compound & symmetry & system & functional & remark & result \\
\hline
surface reaction HCN_ads → CN_ads + H_ads on NiAl(110), Al/Ni termination & - & - & rev-vdW-DF2 & this method missed its lab check & barrier height from the adsorbed reactant to the transition state 1.02 eV; E$_{TS}$ relative to the gas-phase reactant -0.20 eV \\
zinc-blende GeSi & F-43m & La on Ge's site, ordered model, charge -1, La relaxed off the site, like an interstitial beside a vacancy, no free-carrier scattering & HSE06 (partly with r²SCAN force constants) + T-matrix and Boltzmann transport & the same calculation in r2SCAN missed its lab check on dopants that give free carriers; rough, as it's largely extrapolated to long waves; from a small supercell, whose images affect the defect strongly; the real, disordered material conducts heat much less well; rough, as an atom is too loosely held to be harmonic & lattice thermal conductivity at room temperature for a defect concentration of 1 × 10²¹ cm⁻³ 6.86 W/m·K \\
InGaZnO$_4$ (amorphous) & - & O atom (bonded to 1 In, 1 Ga and 2 Zn; 2.90 Å from the defect) at an O vacancy holding one H (charge +1; as H on metal; the missing O was bonded to 3 In and 1 Zn; nearest metals In at 2.1 Å, In at 2.3 Å, In at 2.4 Å, Zn at 2.4 Å and Zn at 3.0 Å) & r2SCAN & not checked against measurements; a learned potential made the glass; without the cell's charged background, about 0.2 eV higher per unit of positive charge; with the core hole its sign may differ & initial-state contribution to the O 1s binding energy shift from the average over O atoms in the defect-free film 0.44 eV; change in the atom's initial-state O 1s binding energy on introducing the defect 0.23 eV \\
α-cristobalite SiO2(101) with 4.9 single silanols per nm² & - & C atom (in C9H23Al2O2; bonded to 3 H and Al; one of 3 alike) of the adsorbed product of the step O-SiMe3* + [AlMe2(OiPr)]2 → O-Al2Me3(OiPr)2* + SiMe4 (earlier: SiMe3(NMe2) binds at O-H and loses NMe2 as HNMe2), coverage 0.61 per nm² & PBEsol ΔSCF on r²SCAN+rVV10 geometries & its lab check passed, but had no case like this; the product may have lower forms & C 1s BE (vs. E$_{vac}$ of the adsorbate-free surface, one-point calibration to experiment) 289.00 eV \\
clean Ru(0001) & - & band of the N-H stretch of NH bonded to C and Ru (one mode per cell) at the reacting site after the step aniline → NHPh* + H* (aniline dissociates at a bond to H), supercell cross-section 1.0 nm² & PBEsol & the product may have lower forms & average bond length for the stretching mode 1.031 Å \\
Ru + Cd system (two neutral atoms in free space) & - & lowest state found, impact parameter b = 0, vs. E$_{cm}$ & scalar-relativistic MP2 & not checked against measurements & distance of closest approach at 1 eV 2.092 Å; distance of closest approach at 3 eV 1.946 Å; distance of closest approach at 10 eV 1.722 Å; distance of closest approach at 30 eV 1.469 Å; distance of closest approach at 100 eV 1.188 Å; distance of closest approach at 300 eV 0.934 Å \\
ionizing collision of an electron with a free GeHBr$_3$ molecule producing GeHBr$_2$ + Br⁺ + 2e & - & - & B2GP-PLYP-D3(BJ)//ωB97X-D3(BJ) & not checked against measurements & E$_{th}$ (thermochemical, 0 K) 14.95 eV \\
SiCl adsorbed at the Ni-terminated (100) face of δ-Ni$_2$Si, with axes b < a < c & - & - & r²SCAN+rVV10//rev-vdW-DF2 & the same calculation in rev-vdW-DF2 missed its lab check & E$_{form}$ (ref. SiH$_4$(g), HCl(g), H$_2$(g)) -1.72 eV \\
clean (0001)-oriented α-Al$_2$O$_3$ surface & - & Cl atom (bonded to Al, and to Al of the surface; one of 3 alike) of intact adsorbed AlCl3, θ = 0.73 nm⁻² & PBEsol ΔSCF on r²SCAN+rVV10 geometries & not checked against measurements & E$_B$(Cl 2p3/2) − E$_B$(Cl 2p3/2, Cl bonded to Al in AlCl$_3$ gas) -1.45 eV \\
zincite (zinc oxide) & - & substitutional Sb on the Zn site, net charge +1 per defect, number density 1 x 10^20/cm^3, scattering by free charge carriers excluded & HSE06 (partly with r²SCAN force constants) + T-matrix and Boltzmann transport & the same calculation in r2SCAN missed its lab check on dopants that give free carriers; the defect's scattering is probably a little low & average phonon-defect scattering rate at 1.5 THz 200 ns⁻¹; average phonon-defect scattering rate at 2 THz 150 ns⁻¹; average phonon-defect scattering rate at 3 THz 52 ns⁻¹; average phonon-defect scattering rate at 4 THz 55 ns⁻¹ \\
clean Ir(111) & - & C atom (bonded to 3 H and O) of intact adsorbed SiMe3(OMe), θ = 0.98 nm⁻² & RPBE ΔSCF on r²SCAN+rVV10 geometries & not checked against measurements & core-level C 1s binding-energy shift (relative to C bonded to 3 H and O in gaseous SiMe3(OMe), after adding the adsorbate-free surface's work function) -1.09 eV \\
hydroxylated monoclinic ZrO2(-111), with 4.5 bridging OH per nm² & - & reaction O-H* + MoCl5 → O-MoCl4* + HCl at a full inhibitor layer of bis(dimethylamino)dimethylsilane (bound by SiMe2(NMe2)2 + H* → SiC4H12N* + C2H7N; 2.3 per nm²), less one molecule per cell,, 1.33 nm² cell, gas at 10 Pa & transition-state theory on r²SCAN+rVV10 & not checked against measurements; with estimated vibrations & log10 of the net rate per site in s⁻¹ at 250 °C, for this reaction in the absence of competing ones -3.2; log10 of the net rate per site in s⁻¹ at 400 °C, for this reaction in the absence of competing ones 0.6; log10 of the net rate per site in s⁻¹ at 550 °C, for this reaction in the absence of competing ones 2.9 \\
amorphous In-Ga-Zn-O (In:Ga:Zn = 2:3:1) & - & O atom (bonded to 1 In, 1 Ga and 1 Zn; 2.84 Å from the defect) at an O vacancy holding one H (charge -1; as H on metal; the missing O was bonded to 2 In, 1 Ga and 1 Zn; nearest metals In at 1.5 Å, In at 1.8 Å, In at 2.6 Å, In at 2.8 Å and Ga at 3.4 Å) & LAK on r²SCAN geometries & such values missed their lab check; a learned potential made the glass; metals trap two of the electrons, and in HSE06 such forms are almost never as stable as charge +1 & C_Q(¹⁷O) 4.84 MHz \\
NH$_3$ on the 2×1 reconstructed Ge(100) surface terminated by one H per dimer atom & - & molecular adsorption, coverage 0.78 nm⁻² & RPA@PBEsol//r²SCAN+rVV10 & not checked against measurements & E$_{ads}$ (negative for stable adsorption) -0.20 eV \\
polar orthorhombic Hf$_{0.5}$Zr$_{0.5}$O$_2$ (space group 29) with cation-site Y at 6.25% and compensating O vacancies on 1.56% of the O sublattice & - & Hf$_{15}$Zr$_{15}$Y$_2$O$_{63}$ SQS (one configuration), (111) film strained biaxially by -2%, collective polarization reversal, anions crossing the cation planes, Pbcm-mediated & r2SCAN & not checked against measurements & ferroelectric switching barrier 146.0 meV per formula unit; ΔE(reversed − initial), same dopant site occupancy 9.9 meV per formula unit; spontaneous polarization P$_s$ (half the switched charge along c) 66.6 μC/cm2 \\
bond scission in adsorbed SiCl$_2$ yielding SiCl* + Cl* on the Ni/Si termination of NiSi(010) (Miller indices for b < a < c) & - & - & RPBE//rev-vdW-DF2 & not checked against measurements & reaction energy at infinite separation of the adsorbed species -0.40 eV \\
rutile tin dioxide & P4$_2$/mnm, #136 & vacancy-Al pair (V$_{O}$–Al$_{Sn}$), charge-state-specific ground-state geometry & HSE06 & not checked against measurements & lowest principal elastic dipole moment at charge +1 and E$_F$ = E$_v$ (positive sign: defect expands the lattice) -20.4 eV; second-largest principal value of the elastic dipole tensor P$_{ij}$ at q = +1 with the Fermi level at the valence band edge (positive sign for expansion) -8.7 eV; highest principal component of the elastic dipole tensor, P$_{max}$ (charge state +1, Fermi level at the valence band maximum, positive for expansion of the host) 4.4 eV \\
gas-phase reaction e + MnH(CO)3 → Mn(CO)3 + H⁺ + 2e & - & - & ωB97M-V//ωB97X-D3(BJ) & not checked against measurements; a ground state's spin is unsure & E$_{th}$ (thermochemical, 0 K) 16.04 eV \\
amorphous In-Ga oxide (In:Ga = 3:1) & - & O atom (bonded to 3 In and 1 Ga at 1.98 to 2.18 Å), defect-free, quenched sample 2 & r2SCAN & such values missed their lab check; a learned potential made the glass & C_Q(¹⁷O) 1.40 MHz; EFG asymmetry parameter η 0.47 \\
diamond cubic Si & Fd-3m & C on Si's site next to Sb on Si's site, charge 0, spin 1/2, about C3v symmetry, nucleus: Si with 4 Si at 2.36 Å, 8.08 Å from the atom with the most spin, mean of 3 alike & DD-PBE0 on HSE06 geometries & the isotropic part lacks core polarization & isotropic part of the ²⁹Si hyperfine tensor -21.1 MHz; ²⁹Si anisotropic HFCC A$_{aniso}$ (A∥ = A$_{iso}$ + 2A_aniso) -1.14 MHz \\
isolated Ga atom on free-standing monolayer h-BN with a four-atom hole (one N and its 3 neighbours) passivated by one H on each of its 6 rim atoms & - & - & RPBE on r²SCAN+rVV10 geometries & the same calculation in r2SCAN+rVV10 missed its lab check & E$_b$ at the lowest-energy site, relative to the free atom (positive = bound) 0.07 eV; energy at the penetration transition state, referenced to the free atom 1.17 eV; ΔE$_{min}$ (ref. adatom on pristine sheet) -0.15 eV; energy at the top of the pass-through path measured from the adatom state on the pristine monolayer 1.10 eV \\
AlCl4 adsorbed on the Al-terminated Al3Ta(110) surface & - & - & rev-vdW-DF2 & this method missed its lab check & energy of formation from Al(s), HCl(g) and H$_2$(g) -6.78 eV \\
the (40-45) twin boundary in WC-type TaN & - & - & r2SCAN & not checked against measurements & work of separation of the perfect crystal along the grain boundary planes 6.78 J/m^2 \\
first transition state in the aqueous cleavage of the Si-H bond of Si(OSiH3)2(SiH3)-H (a cluster model of silicon's native oxide) by water & - & 3 further explicit waters, in pure water, associative path; at this point: Si-O forms and 2 H transfers & B3LYP-D4/C-PCM & - & Si–H distance to the leaving group 1.485 Å; imaginary frequency magnitude 413 cm^-1; d(Si–O) of the forming bond 1.838 Å; attack angle relative to the bond to the leaving group 85 ° \\
interstitial H in amorphous In-Zn oxide (In:Zn = 1:3) & - & - & r²SCAN + transition-state theory & a learned potential made the glass; the activation energy is too high, to judge by measurements & sample-to-sample spread (σ) of the diffusion activation energy E$_a$, q = +1, over 100–400 °C 0.21 eV \\
a rearranged form of hydroxylated hexagonal La2O3(0001), with OH, after adsorbing 3.3 HCl per nm² & - & 1.20 nm² cell & r²SCAN+rVV10 & a rebuilt layer, which a real surface needn't reach & initial mean Bader charge of surface O later bonded to 1 added H -1.37 e; avg. Bader partial charge, surface O carrying 1 added H, after modification -1.35 e; d$_{bb}$(O–La), mean over intact back bonds, before modification, surface O bonded to 1 added H 2.500 Å; post-modification average O–La back-bond distance (unbroken bonds) at surface O sites with 1 added H 2.620 Å \\
bare Cu(111) as against amorphous HfO$_2$ with 6.7 × 10¹⁴ OH/cm² & - & initial uptake of trichloro(cyclopentadienyl)hafnium after the inhibitor (dimethylamino)trimethylsilane (100 Pa; a full layer wherever it stays), precursor pressure of 10 Pa & transition-state theory on optB88-vdW//r²SCAN+rVV10 (no better than guessing on published processes) & r2SCAN+rVV10 missed its lab check on sticking probabilities; first steps on ideal surfaces, not a film's selectivity; one patch of a glass that a learned potential made; the limits are for a further step that takes 1 s or no time; this approach missed its lab check on selectivity; uptake on HfO2 is rough & lower estimate of log10 of the relative uptake rate, Cu(111) vs. HfO$_2$, at T = 150 °C -4.3; lower estimate of log10 of the relative uptake rate, Cu(111) vs. HfO$_2$, at T = 250 °C -5.8; upper estimate of log10 of the uptake rate on Cu(111) relative to HfO$_2$ at 150 °C 4.6; upper estimate of log10 of the uptake rate on Cu(111) relative to HfO$_2$ at 250 °C 4.6 \\
aqueous conversion of [Mn(C6H5O7)(H2O)4]⁻ (octahedral, sextet, ligand bound by 2 carboxyl O, protonated at alcohol O) to [Mn(C6H5O7)(H2O)2]⁻ (trigonal bipyramidal, sextet, ligand bound by 1 alcohol OH and 2 carboxyl O, protonated at coordinated alcohol O) & - & balanced by liquid water; ligand, in any protonation state: citrate & PBE0-D3(BJ)/SMD//B3LYP-D4 with no outer waters & not checked against measurements & standard free energy change ΔG° at 25 °C -12.4 kJ/mol \\
ZnS & F-43m & Lomer edge dislocation, Burgers vector 1/2⟨110⟩, line along ⟨110⟩, glide plane (001), lowest core structure found, dipole array with cores 19 Å apart & r2SCAN & not checked against measurements; the crystal between the cell's cores is strongly sheared & lower end of the bond-angle range at the S core 93 °; max. bond angle, S dislocation core 128 °; minimum Voronoi atomic volume deviation from the bulk value in the S dislocation core -8.9 %; maximum change in atomic Voronoi volume relative to bulk at the S core 18.9 % \\
strontium palladium phosphide (Sr$_2$Pd$_3$P$_3$) & Immm, #71 & relaxed using the r2SCAN functional, a the shortest axis and c the longest & PBEsol & - & ρ₀λ product along a (constant mean free path approximation) 20.7 ×10⁻¹⁶ Ω m²; b-axis ρ₀λ figure of merit in the constant-mean-free-path approximation 22.5 ×10⁻¹⁶ Ω m²; resistivity–mean free path product for transport along c, constant-λ approximation 56.4 ×10⁻¹⁶ Ω m²; ρλ product (constant mean free path, from the direction-averaged conductivity) 27.2 ×10⁻¹⁶ Ω m² \\
single aluminum atom adsorbed on a suspended GaSe monolayer & - & - & rev-vdW-DF2 & a carrier spreads over the cell; one charge is never the lowest in HSE06 (negative U); such values missed their lab check & (+/0) CTL above the VBM 1.52 eV; donor ionization energy (+/0) 0.34 eV; position of the +1/0 defect transition level relative to E$_{vac}$ -4.50 eV; acceptor ionization energy (0/-) 1.88 eV; (0/-) CTL below the CBM -0.01 eV; position of the 0/-1 defect transition level relative to E$_{vac}$ -4.14 eV \\
gas-phase reaction SiF3(Me-amd) → SiF3 + Me-amd & - & Me-amd: N,N'-dimethylacetamidinato & PBE0-D3(BJ) & - & shortest Si-N distance to the leaving group in the reactant geometry 1.788 Å; max. Si-N bond length, leaving ligand in reactant 1.984 Å; total Mayer-Wiberg bond order to the leaving ligand 1.05; Σq_Bader over the atoms of the leaving ligand, reactant state -0.71 e; vertical bond dissociation energy, electronic energy only 538 kJ/mol \\